Compound, Space group, System, Functional, Remark, LTC at 300 K with a 20 nm boundary MFP [W m⁻¹ K⁻¹], LTC at 300 K with a 100 nm boundary MFP [W m⁻¹ K⁻¹], LTC at 300 K with a 1000 nm boundary MFP [W m⁻¹ K⁻¹]
4H-SiC, "P6₃mc, No. 186", "Be substitutional on C, 4H, C(k) site, q = -2, defect concentration 1×10²⁰ cm⁻³, free-carrier scattering neglected, directionally averaged", r²SCAN + T-matrix and Boltzmann transport, this method missed its lab check on dopants that give free carriers; the defect's scattering is probably a little low; the change in the bonds probably reaches beyond the atoms calculated, 25.5, 59.1, 132